Simulation summary

free F2(HO)Si-OCH3 by CCSD(T) (PySCF, jul-cc-pV(D+d)Z) => E_rxn with atomic fluorine -1.539 eV
H2FSi-OCH3 by CCSD(T) at the basis limit => E_rxn with atomic fluorine -1.682 eV